Simulation summary

monoclinic Ga2Se3 was studied in PBEsol, with HSE06's band energies, where its ambipolar mobility equals 90 cm²/(V s).
Within PBEsol, with HSE06's band energies, S2 Se2 Sn1 Sr2 (Ama2) is found to have an ambipolar mobility of 11.9 cm²/(V s).